Simulation summary

1. NiCoSi4 [P4/mmm, No. 123], +2% biaxial strain in (001), no Poisson relaxation: PET-MAD-S 1.6 (machine-learned potential) E_strained − E_unstrained 10.65 meV atom⁻¹, ⟨σ_∥⟩ (tension positive) 6.492 GPa
2. zinc-blende AlP, -1% biaxial strain parallel to (001): PBE E_strained − E_unstrained 1.659 meV atom⁻¹, ⟨σ_∥⟩ (tension positive) -1.285 GPa
3. SnNb3Se2S6, free-standing 2D crystal, strained +3% along both in-plane axes: MACE-MPA-0 (machine-learned potential) E_strained − E_unstrained 12.27 meV atom⁻¹, average in-plane stress σ_2D (+ tensile, − compressive) 1.599 N/m
4. SiWO5 [Pm, No. 6], +1.5% biaxial strain in (001), no Poisson relaxation: PBEsol E_strained − E_unstrained 1.444 meV atom⁻¹, ⟨σ_∥⟩ (tension positive) 1.559 GPa
5. CdZn4SSe4 [R3m], -1.5% uniaxial strain along [0001]: PBE E_strained − E_unstrained 1.581 meV atom⁻¹, tension-positive uniaxial stress -1.330 GPa
6. B11 CuTi, +0.5% biaxial strain parallel to (100): PET-OMat-S (machine-learned potential) E_strained − E_unstrained 0.379 meV atom⁻¹, ⟨σ_∥⟩ (tension positive) 0.761 GPa
7. CdMgSTe [R3m, No. 160], -0.5% biaxial strain parallel to (11-20): CHGNet 0.3.0 (machine-learned potential) E_strained − E_unstrained 0.210 meV atom⁻¹, ⟨σ_∥⟩ (tension positive) -0.217 GPa
8. ZnCa2N2 [I4/mmm, No. 139], uniaxial strain ε = +1.2% along [110]: PBE E_strained − E_unstrained 0.838 meV atom⁻¹, tension-positive uniaxial stress 1.381 GPa
9. SnSi4Ge5 [Cm, No. 8], uniaxial strain ε = -2% along [001]: GFN1-xTB (tight binding) E_strained − E_unstrained 3.378 meV atom⁻¹, tension-positive uniaxial stress -2.255 GPa
10. Pd3Fe2Mn [P4/mmm, No. 123], under +4.5% shear between [001] and [100]: PET-OMat-S (machine-learned potential) E_strained − E_unstrained 7.883 meV atom⁻¹, shear stress σ_s 3.942 GPa
11. Co2Cu2AsSb [P4mm, No. 99], uniaxial strain ε = -0.75% along [110]: SevenNet-l3i5 (machine-learned potential) E_strained − E_unstrained 0.185 meV atom⁻¹, tension-positive uniaxial stress -0.553 GPa
12. VCrO3 [R3c, No. 161], +1% biaxial strain in (0001), no Poisson relaxation: PET-OMat-S (machine-learned potential) E_strained − E_unstrained 2.946 meV atom⁻¹, ⟨σ_∥⟩ (tension positive) 4.414 GPa
13. Rb2SiF6 [Fm-3m], +1% uniaxial strain along [111]: vdW-DF E_strained − E_unstrained 0.104 meV atom⁻¹, tension-positive uniaxial stress 0.184 GPa
14. Cs2YAgF6 [Fm-3m], +4.5% biaxial strain in the (110) plane: WC E_strained − E_unstrained 12.25 meV atom⁻¹, ⟨σ_∥⟩ (tension positive) 2.138 GPa
15. Hg4S2TeSe [P-4m2, No. 115], +2.4% biaxial strain parallel to (110): Stillinger-Weber (force field) E_strained − E_unstrained 6.224 meV atom⁻¹, ⟨σ_∥⟩ (tension positive) 1.468 GPa
16. In2Al7Ni6 [R3, No. 146], uniaxial strain ε = +1.2% along [1-100]: PET-OMAD-S (machine-learned potential) E_strained − E_unstrained 1.163 meV atom⁻¹, tension-positive uniaxial stress 2.149 GPa
17. ZnSiO3 [Imm2], -3% uniaxial strain along [010]: rigid-ion Morse (force field) E_strained − E_unstrained 6.427 meV atom⁻¹, tension-positive uniaxial stress -7.671 GPa
18. Al8P3As5 [R3m, No. 160], +1% biaxial strain parallel to (0001): PET-OMAD-S (machine-learned potential) E_strained − E_unstrained 2.174 meV atom⁻¹, ⟨σ_∥⟩ (tension positive) 1.550 GPa
19. bct Sn [I4/mmm, No. 139], uniaxially strained by -3.6% along [100], zero transverse strain: SCAN (remark: doubtful) E_strained − E_unstrained 8.734 meV atom⁻¹
20. CoNi2Cu2 [R-3m], -1.5% biaxial strain in the (0001) plane: EAM (force field) E_strained − E_unstrained 5.587 meV atom⁻¹, ⟨σ_∥⟩ (tension positive) -5.469 GPa
21. orthorhombic HfPbO3 [Pbam, No. 55], uniaxially strained by +1% along [010], zero transverse strain: PBE E_strained − E_unstrained 0.948 meV atom⁻¹, tension-positive uniaxial stress 2.492 GPa
22. Al5Mo [P6322, No. 182], uniaxial strain ε = +2% along [0001]: PET-OMat-S (machine-learned potential) E_strained − E_unstrained 4.669 meV atom⁻¹, tension-positive uniaxial stress 4.991 GPa
23. Ga3InTeSe3 [P3m1, No. 156], +2% biaxial strain parallel to (0001): PBE+D3(BJ) E_strained − E_unstrained 5.398 meV atom⁻¹, ⟨σ_∥⟩ (tension positive) 1.548 GPa
24. InSc5Y2N8 [Cmmm, No. 65], under +0.75% shear between [010] and [001]: r2SCAN E_strained − E_unstrained 0.320 meV atom⁻¹, shear stress σ_s 1.099 GPa